Calculated properties

ZrFe2BaO6 in R3, rhombohedral
functional: PBE
largest spin moment on one atom: 3.713 μB
hole mass (harmonic mean over directions): 2.331 m_e

V3Mn2O8 in P63mc, hexagonal
functional: PBE+U
largest spin moment on one atom: 4.570 μB